DFT results

Formula, Method, Remark, Result
Sn₀.₆₅Ga₀.₂₉In₀.₀₆O₁.₈₂₅ glass, r²SCAN+rVV10, a learned potential made the glass; this method failed its lab check; its conductivities tend to be low, Allen-Feldman thermal conductivity (600 K) 0.995 W/(m K)
Si₀.₆H₀.₁₉N₀.₁₁C₀.₁ glass (ρ = 2.290 g/cm³), r²SCAN+rVV10, a learned potential made the glass; the alloy has partly unmixed; this method failed its lab check; its conductivities tend to be low, Allen-Feldman thermal conductivity (600 K) 0.742 W/(m K)
Se₆₄Sb₂₀Ge₁₆ glass, r²SCAN+rVV10, a learned potential made the glass; this method failed its lab check; its conductivities tend to be low, Allen-Feldman thermal conductivity (600 K) 0.150 W/(m K)
amorphous C94H6 at 3.468 g/cm³, r²SCAN+rVV10, a learned potential made the glass; the glass is under strong stress; this method failed its lab check; its conductivities tend to be low, Allen-Feldman thermal conductivity (100 K) 0.466 W/(m K); Allen-Feldman thermal conductivity (150 K) 0.996 W/(m K); Allen-Feldman thermal conductivity (200 K) 1.58 W/(m K); Allen-Feldman thermal conductivity (250 K) 2.14 W/(m K); Allen-Feldman thermal conductivity (400 K) 3.44 W/(m K); Allen-Feldman thermal conductivity (500 K) 3.99 W/(m K)
Si₀.₈₄Ti₀.₁₆O₂ glass, r²SCAN+rVV10, a learned potential made the glass; this method failed its lab check; its conductivities tend to be low, Allen-Feldman thermal conductivity (600 K) 1.10 W/(m K)
C₀.₇₆H₀.₁₃Si₀.₁₁ glass (ρ = 2.675 g/cm³), r²SCAN+rVV10, a learned potential made the glass; this method failed its lab check; its conductivities tend to be low, Allen-Feldman thermal conductivity (600 K) 2.01 W/(m K)
"ZnO-Al₂O₃-WO₃-MgO glass (12.4 mol% Al₂O₃, 11.2 mol% WO₃ and 5.6 mol% MgO, balance ZnO)", r²SCAN+rVV10, a learned potential made the glass; this method failed its lab check; its conductivities tend to be low, Allen-Feldman thermal conductivity (100 K) 0.408 W/(m K); Allen-Feldman thermal conductivity (150 K) 0.538 W/(m K); Allen-Feldman thermal conductivity (200 K) 0.627 W/(m K); Allen-Feldman thermal conductivity (250 K) 0.690 W/(m K); Allen-Feldman thermal conductivity (400 K) 0.790 W/(m K); Allen-Feldman thermal conductivity (500 K) 0.822 W/(m K)
"Al₂O₃-SiO₂-P₂O₅ glass (43.1 mol% Al₂O₃ and 10.8 mol% P₂O₅, balance SiO₂)", r²SCAN+rVV10, a learned potential made the glass; the cells have voids; this method failed its lab check; its conductivities tend to be low, Allen-Feldman thermal conductivity (100 K) 0.439 W/(m K); Allen-Feldman thermal conductivity (150 K) 0.639 W/(m K); Allen-Feldman thermal conductivity (200 K) 0.785 W/(m K); Allen-Feldman thermal conductivity (250 K) 0.892 W/(m K); Allen-Feldman thermal conductivity (400 K) 1.08 W/(m K); Allen-Feldman thermal conductivity (500 K) 1.14 W/(m K)
Te₅₅As₃₉Ge₆ glass, r²SCAN+rVV10, a learned potential made the glass; this method failed its lab check; its conductivities tend to be low, Allen-Feldman thermal conductivity (100 K) 0.122 W/(m K); Allen-Feldman thermal conductivity (150 K) 0.127 W/(m K); Allen-Feldman thermal conductivity (200 K) 0.129 W/(m K); Allen-Feldman thermal conductivity (250 K) 0.130 W/(m K); Allen-Feldman thermal conductivity (400 K) 0.131 W/(m K); Allen-Feldman thermal conductivity (500 K) 0.131 W/(m K)
Se₅₉Ge₂₃Sb₁₈ glass, r²SCAN+rVV10, a learned potential made the glass; this method failed its lab check; its conductivities tend to be low, Allen-Feldman thermal conductivity (100 K) 0.143 W/(m K); Allen-Feldman thermal conductivity (150 K) 0.152 W/(m K); Allen-Feldman thermal conductivity (200 K) 0.156 W/(m K); Allen-Feldman thermal conductivity (250 K) 0.158 W/(m K); Allen-Feldman thermal conductivity (400 K) 0.160 W/(m K); Allen-Feldman thermal conductivity (500 K) 0.161 W/(m K)
amorphous Si oxynitride with 13% N, r²SCAN+rVV10, a learned potential made the glass; this method failed its lab check; its conductivities tend to be low, Allen-Feldman thermal conductivity (100 K) 0.459 W/(m K); Allen-Feldman thermal conductivity (150 K) 0.664 W/(m K); Allen-Feldman thermal conductivity (200 K) 0.810 W/(m K); Allen-Feldman thermal conductivity (250 K) 0.916 W/(m K); Allen-Feldman thermal conductivity (400 K) 1.11 W/(m K); Allen-Feldman thermal conductivity (500 K) 1.18 W/(m K)
"C–H glass (50 at.% C and 50 at.% H, ρ = 1.605 g/cm³)", r²SCAN+rVV10, a learned potential made the glass; this method failed its lab check; its conductivities tend to be low, Allen-Feldman thermal conductivity (100 K) 0.340 W/(m K); Allen-Feldman thermal conductivity (150 K) 0.491 W/(m K); Allen-Feldman thermal conductivity (200 K) 0.608 W/(m K); Allen-Feldman thermal conductivity (250 K) 0.702 W/(m K); Allen-Feldman thermal conductivity (400 K) 0.894 W/(m K); Allen-Feldman thermal conductivity (500 K) 0.975 W/(m K)
amorphous Si92H8 at 2.207 g/cm³, r²SCAN+rVV10, a learned potential made the glass; this method failed its lab check; its conductivities tend to be low, Allen-Feldman thermal conductivity (600 K) 0.772 W/(m K)
Sn₀.₄₃Ga₀.₃₆In₀.₂₁O₁.₇₁₅ glass, r²SCAN+rVV10, a learned potential made the glass; this method failed its lab check; its conductivities tend to be low, Allen-Feldman thermal conductivity (600 K) 0.932 W/(m K)
Si₀.₈Mg₀.₂O₁.₄N₀.₂₇ glass, r²SCAN+rVV10, a learned potential made the glass; this method failed its lab check; its conductivities tend to be low, Allen-Feldman thermal conductivity (100 K) 0.469 W/(m K); Allen-Feldman thermal conductivity (150 K) 0.682 W/(m K); Allen-Feldman thermal conductivity (200 K) 0.832 W/(m K); Allen-Feldman thermal conductivity (250 K) 0.941 W/(m K); Allen-Feldman thermal conductivity (400 K) 1.13 W/(m K); Allen-Feldman thermal conductivity (500 K) 1.20 W/(m K)
CaO/P₂O₅-doped SiO₂ glass (12.1 mol% CaO and 9.9 mol% P₂O₅), r²SCAN+rVV10, a learned potential made the glass; this method failed its lab check; its conductivities tend to be low, Allen-Feldman thermal conductivity (600 K) 0.972 W/(m K)